Q: What does r²SCAN molecular dynamics give for one impact of a neutral 25 eV Ar atom on (100) face of TiN with no adsorbed species (along the surface normal, projectile path 0.63 Å from N at the top and 1.49 Å from Ti 0.2 Å down from the top, 0 K slab, depths from the highest atom of the host, negative above it) (remark: one trajectory, not a mean)?
A: The E$_{kin}$ of the slab at 1.2 fs is 0.00 eV, the E$_{kin}$ of the slab at 7.1 fs is 0.00 eV, the E$_{kin}$ of the slab at 13 fs is 0.00 eV, the E$_{kin}$ of the slab at 19.1 fs is 0.20 eV, the E$_{kin}$ of the slab at 26 fs is 3.05 eV and the E$_{kin}$ of the slab at 32.6 fs is 5.83 eV.

Q: What does LAK on r²SCAN geometries give for an O atom (bonded to 5 Zn; to 4 Zn without the defect; 3.28 Å from the defect) at interstitial H (charge -1; as a hydroxyl; nearest metals Zn at 2.4 Å, Zn at 2.4 Å, Zn at 2.7 Å, Zn at 2.7 Å and Zn at 3.0 Å) in amorphous oxide of In and Zn in the atomic ratio 1:5 (remark: such values missed their lab check; a learned potential made the glass; it may ionize in a larger cell; metals trap two of the electrons, and in HSE06 such forms are almost never as stable as charge +1; includes a lasting rearrangement of the glass)?
A: The ¹⁷O quadrupolar coupling constant C_Q is -1.96 MHz.

Task: estimate the rev-vdW-DF2 result for the reaction Ru(Me-amd)2(CO)2* → Ru(CH3NC(CH3)NCH2)(Me-amd)(CO)2* + H* on Al-terminated RuAl(100) precovered with 1.9 CH3CH(CH2)CH3 per nm² (1.61 nm² cell, Me-amd: N,N'-dimethylacetamidinate).
Answer: C–H distance in the transition state, breaking bond 1.49 Å, ν‡ (magnitude of the imaginary frequency, fixed slab) 1363 cm-1, net Bader charge on the adsorbate in the activated complex -2.61 e and ZPE correction to E$_{a}$,fwd -0.17 eV

Q: What does r²SCAN+rVV10 on rev-vdW-DF2 geometries give for an ordered monolayer of the carboxylic acid C19H38O2 (R-COOH → RCOO* + ½ H2, R = octadecyl) on Ru(0001) (clean surface) (2-molecule cell, 4.54 molecules/nm²) (remark: this kind of calculation missed its lab check; such changes were mostly too negative)?
A: The change in work function after coating (Δφ) is -1.65 eV.

Task: estimate the HSE06 on r²SCAN geometries result for the recoil ejection of HfBr from the surface of hydroxylated monoclinic HfO2(001), with 7.6 bridging OH per nm², then modified (OH replaced by Br: 0.9 per nm²) (whole HfBr group kicked along the outward surface normal, 6 Hf–O bonds to the surface, group's Hf atom 2.44 Å below the topmost atom, 1.06 nm² cell, 0 K) (remark: not checked against measurements).
Answer: frozen-geometry removal energy E$_{rem}$ of neutral HfBr 22.15 eV

Q: What does RPBE//rev-vdW-DF2 give for an atom of chlorine bound to the silicon-terminated (111) face of CoSi$_{2}$ already covered with 3.6 CO units per square nanometer (slab area 1.12 × 10⁻¹⁴ cm² per cell) (remark: the same calculation in rev-vdW-DF2 missed its lab check on clean surfaces)?
A: The adsorption energy E$_{ads}$ (negative = bound) is -2.83 eV and the change in adsorption energy relative to the clean surface (positive = weaker binding) is -0.08 eV.

Task: estimate the PBEsol ΔSCF on r²SCAN+rVV10 geometries result for a surface Mg atom (bonded to 5 O, and to F of the adsorbate; level with the adsorbate-free surface's top heavy atom) beside intact adsorbed hexafluoroacetylacetone (enol) on MgO(100) (clean surface) (adsorption density 0.71 nm⁻²) (remark: its lab check passed, but had no case like this; at best metastable, as a reacted form is lower; a bond of the surface opens).
Answer: Mg 2p3/2 BE shift from the substrate signal 0.98 eV

Q: What does HSE06-D3(BJ)//r²SCAN+rVV10 give for the reaction CH3* + H* → CH4(g) (recombinative desorption) at two bonded surface atoms (In-CH3 and Sb-H) on otherwise uncovered (110) surface of InSb (slab model with a 1.80 nm² lateral cell) (remark: not checked against measurements)?
A: The energy of reaction to the separated products is -0.63 eV, the energy of reaction to the adsorbed products (desorption not included) is -0.86 eV and the E$_{des}$ (product) is 0.23 eV.

Q: What does harmonic transition-state theory on r²SCAN+rVV10//rev-vdW-DF2 give for loss of an H atom from surface-bound Mo((CH$_{3}$)$_{3}$CN)2(N(CH$_{3}$)$_{2}$)2, leaving Mo((CH$_{3}$)$_{3}$CN)2(CH$_{3}$NCH$_{2}$)(N(CH$_{3}$)$_{2}$)* and H* on Mo(321) with a 5.4 Si/nm² precoverage (slab area 1.67 × 10⁻¹⁴ cm² per cell) (remark: the same calculation in rev-vdW-DF2 missed its lab check on clean surfaces' barriers; may be too fast, as any rise to the separated fragments isn't counted)?
A: The log10 of the rate constant of the forward reaction in s⁻¹ at 200 °C is 8.5, the log10 of the rate constant of the forward reaction in s⁻¹ at 300 °C is 9.4, the log10 of the rate constant of the forward reaction in s⁻¹ at 400 °C is 10.1 and the log10 of the probability of reaction per surface impingement from the gas at 300 °C is 0.0.

Q: What does rev-vdW-DF2 give for the reaction NH* + O* → OH* + N* on Al-terminated D023-ZrAl3(110) (remark: not checked against measurements)?
A: The Δ$_{r}$E for separately adsorbed species is 0.71 eV.

Task: estimate the PBEsol on HSE06 geometries result for the F–H complex (F$_\text{O}$–H$_\text{i}$) in ZrSiO$_{4}$ in I4$_{1}$/amd, #141 (charge -1, spin 1/2, about C1 symmetry, nucleus: H with 1 Si at 1.46 Å, part of the defect, 2.7 Å from the atom with the most spin).
Answer: isotropic ¹H HFCC a$_{iso}$ -5.61 MHz, electron–nuclear dipolar coupling A$_{dip}$ of ¹H (A∥ = A$_{iso}$ + 2A_dip) 4.41 MHz and net spin within the atom's Voronoi cell 0.041 electrons

Task: estimate the rev-vdW-DF2 result for the reaction Co(tmeda)Cl2* → CoCl2* + tmeda* on Co/Si-terminated CoSi(100) precovered with 6.4 Cl per nm² (1.56 nm² cell, tmeda: tetramethylethylenediamine) (remark: this method missed its lab check on clean surfaces' barriers; the barrier may be far too high, as the path may not begin at the reactant's lowest pose; only an estimate, as no saddle converged).
Answer: activation barrier relative to the adsorbed reactant 0.71 eV

Task: estimate the HSE06 on r²SCAN geometries result for an O atom (bonded to 2 In and 2 Zn; 3.15 Å from the defect) at an O vacancy (charge +2; the missing O was bonded to 4 Zn; nearest metals Zn at 2.0 Å, Zn at 2.1 Å, Zn at 2.1 Å, Zn at 2.3 Å and Ga at 3.3 Å) in amorphous oxide with a metal composition of In:Ga:Zn = 5:1:6 (remark: such values missed their lab check; a learned potential made the glass).
Answer: ¹⁷O quadrupolar coupling constant C_Q -1.88 MHz

Q: What does r²SCAN on HSE06 geometries give for the Be–H complex (Be$_\text{Si}$–H$_\text{i}$) in 4H-SiC (4H polytype, charge 0, spin 1/2, on the quasi-cubic site of Si, about C1 symmetry, nucleus: C with 1 Be at 1.78 Å and 3 Si at 1.85 to 1.87 Å, 3.14 Å from the atom with the most spin) (remark: in a test radical the isotropic part was over 25% off the all-electron value)?
A: The isotropic ¹³C hyperfine coupling constant is 15.6 MHz and the dipolar ¹³C hyperfine coupling constant T (A∥ = a$_{iso}$ + 2T) is 10.4 MHz.

Task: estimate the r²SCAN result for a Ga atom (bonded to 5 O; to 4 O without the defect; 2.60 Å from the defect) at interstitial H (charge +1; as a hydroxyl; nearest metals Ga at 2.3 Å, Ga at 2.6 Å, Ga at 2.7 Å, Ga at 3.1 Å and Ga at 3.3 Å) in amorphous Ga-Zn oxide (Ga:Zn = 2:1) (remark: not checked against measurements; a learned potential made the glass; includes a lasting rearrangement of the glass; without the cell's charged background, about 0.2 eV higher per unit of positive charge; with the core hole its sign may differ).
Answer: Ga 1s BE shift (initial state only) vs. mean Ga BE of the defect-free film -0.13 eV and initial-state Ga 1s core-level binding energy shift relative to the same atom in the defect-free structure 0.17 eV

Task: estimate the HISS result for Ge on Ga's site with added H near the interface of Al2O3 on GaN(0001) (3.5 Å deep in GaN, interface 1, Ga-face (0001) GaN/Al$_{2}$O$_{3}$) (remark: one site in one model; shallow levels aren't counted; the passivant doesn't stay bonded at the defect; its depth differs with its charge).
Answer: charge state with minimum formation energy at the GaN VBM 2 e and lowest-energy charge state with the Fermi level at the GaN CBM 0.00 e